Calculated properties

Pb2ZrSnO6 [P4/mmm, #123]
functional: GGA-PBEsol
remark: doubtful
hole mass (harmonic mean over directions): 0.501 m_e

ZrSnGe4Si2O16 [Cm], -2.4% uniaxial strain along [001]
functional: LAK
hole mass (harmonic mean over directions): 1.532 m_e